Task: estimate the DFT-PBEsol result for TaWN2 (space group No. 25).
Answer: cell length a 2.866 Å, b 2.891 Å and cell parameter along the c axis 5.002 Å

Task: estimate the DFT-PBE result for Nb3S2O2 (space group No. 6).
Answer: cell length a 8.979 Å, b 3.165 Å, cell parameter along the c axis 9.117 Å and β angle of the conventional unit cell 113.9 deg

Task: estimate the DFT (r2SCAN) result for a F-on-O substitution (F_O) (site 3 of 8) in Mg3In2SiO8 (space group No. 1) (1-in-16 replacement).
Answer: cell length a 3.404 Å, b 5.823 Å, cell parameter along the c axis 8.551 Å, doped-site bond distance d_avg, averaged over the 2 nearest neighbours 1.917 Å and change in average atomic volume 4.316 %

Q: What does DFT-PBEsol give for As2STe2 (space group No. 8)?
A: The cell length a is 13.65 Å, the b is 3.871 Å, the cell parameter along the c axis is 9.738 Å, the volumetric mass density is 5.663 g cm⁻³, the average nearest-neighbor distance is 2.547 Å and the β angle of the conventional unit cell is 95.01 deg.

Q: What does DFT (r2SCAN) give for a Br-on-S substitution (Br_S) (next to 3 Mg and 1 Zn) in Mg2CdZnS4 (space group No. 160) (1-in-16 replacement)?
A: The cell length a is 4.018 Å, the cell parameter along the c axis is 39.52 Å, the doped-site bond distance d_avg, averaged over the 4 nearest neighbours is 2.743 Å and the change in average atomic volume is 2.356 %.

Task: estimate the DFT-PBE result for Nb substituting for Hf in HfSiO4 (space group I41/amd) (25% Nb).
Answer: cell length a 6.631 Å, cell parameter along the c axis 5.979 Å, doped-site bond distance d_avg, averaged over the 8 nearest neighbours 2.185 Å and change in average atomic volume -0.151 %

Q: What does DFT-PBEsol give for HfTi3O8 (space group Cm)?
A: The cell length a is 10.52 Å, the b is 3.834 Å, the cell parameter along the c axis is 7.632 Å and the β angle of the conventional unit cell is 111.1 deg.

Task: estimate the DFT (r2SCAN) result for R8 Ge (space group R-3).
Answer: cell length a 9.888 Å, cell parameter along the c axis 5.909 Å, volumetric mass density 5.785 g cm⁻³, average nearest-neighbor distance 2.465 Å and average distance between Ge and its 4 nearest neighbours 2.491 Å
Experiment gives Ge (diamond, Fd-3m) a density of 5.32 g/cm³ (298 K).